Simulation summary

Formula; Space group; Case; Theory; Remark; Result; observed
SiC (silicon carbide); I-4m2; neutral C-on-Si antisite defect (CSi), under +1% of biaxial strain in the (001) plane, 32-atom cell, Si-rich; PBEsol; -; formation energy 4.12 eV; -
GeSb2Te4 (GST124); R3m; neutral vacant Sb site (VSb) (site 2 of 2), 28-atom cell, from the pure elements; TPSS; doubtful: it includes the strain energy of another functional's geometry; formation energy 0.74 eV; -
SnGe3SSe3; R3m; sheet, 2 layers; r2SCAN+rVV10; doubtful; work function 5.66 eV; -
lithium cobalt phosphide (LiCo6P4); P-6m2; Te atom occupying a P lattice site (TeP) (9-fold site), 25% Te; LDA; -; density of states within about 0.4 eV of the Fermi level 0.653 states/eV per atom; -
rubidium iron arsenide (RbFe2As2); I4/mmm; (101) facet, 3.6 Å film; PBEsol; doubtful; spin polarisation near the Fermi level -72.40 %; -
AlAs2Ga2InSb2; Cm; -; SevenNet-l3i5 (machine-learned potential); -; "longitudinal speed of sound in a polycrystal 3.912 km/s; transverse speed of sound in a polycrystal 2.074 km/s; elastic Debye temperature 226.7 K"; -
L10 NiPt; -; -; PBEsol; -; formation energy -0.09 eV per atom; Pt0.5Ni0.5 (alloy, Fm-3m): formation enthalpy -9.264 kJ/mol, or -0.09601 eV/atom (298 K, solid solution, from solid Pt and Ni)
MoN; P63/mmc; W substituting for Mo (site 1 of 2), 25% W; PBEsol; -; "lattice constant a 2.835 Å; lattice constant c 11.34 Å; mean distance from the doped site to its 6 nearest neighbours 2.121 Å; change in volume per atom 0.551 %"; -